DFT results

Ba2MgAlBO6 (space group R3m, No. 160)
functional: r2SCAN
average volume per atom: 13.4 Å³/atom

ZnSiSO2 (space group Pmc21), at 4 GPa
functional: r2SCAN+rVV10
computed band gap: 2.29 eV

VRh (space group P2/m)
functional: HSE06
computed band gap: 0.00 eV

Mo3W5 (space group C2, No. 5)
functional: PBEsol
average volume per atom: 15.6 Å³/atom

Ba2CoGa (space group R3m, No. 160)
functional: PET-OMat-S (machine-learned potential)
average volume per atom: 36.4 Å³/atom

Cd4SbAsCl2 (space group I-4, No. 82)
functional: PBEsol
remark: doubtful
directionally averaged hole effective mass (harmonic mean): 1.504 m₀

Sc2CuSi2 (space group P4/mbm, No. 127)
functional: PET-OMAD-S (machine-learned potential)
average volume per atom: 16.1 Å³/atom

Hf2GePtS8 (space group C2/m, No. 12), using the Hf2SnPtS8 cell parameters
functional: HSE06
computed band gap: 1.20 eV

Fr2NbOF5 (space group I4mm), -1.5% uniaxial strain along [100]
functional: r2SCAN
εs: 6.3

Ir2In3 (space group P-3m1)
functional: PBEsol
ρ(300 K): 17.5 μΩ cm

TiNbCN (space group P21/m)
functional: PBEsol
enthalpy of formation: -1.21 eV per atom

BaSr3Mg2As4 (space group Cm, No. 8)
functional: vdW-DF
computed band gap: 1.03 eV

ZnSc2SeS3 (space group Cm, No. 8), using the ZnGa2SeS3 cell parameters
functional: PBEsol
lowest ω_opt(Γ) (< 0 if imaginary): 53.48 cm^-1
mean high-frequency relative permittivity: 7.208
n_avg (long-wavelength limit, mean over directions): 2.685

Y2ZrCu3 (space group P-3m1, No. 164)
functional: N12
DOS within ~0.2 eV of EF: 1.163 states/eV per atom

B2 MnPd, -2% (110) biaxial strain
functional: r2SCAN+rVV10
remark: not the ground state
DOS within ~0.2 eV of EF: 0.455 states/eV per atom
spin polarization near the Fermi level: -40.42 %
maximum local spin moment: 4.204 μB
lab value: unstrained MnPd (P4/mmm): ordered moment 4.4 μB (for Mn, neutron diffraction)

γ-InSe (space group R3m)
functional: HSE06+D3(BJ)
computed band gap: 1.15 eV
lab value: band gap 1.32 eV (rhombohedral, indirect)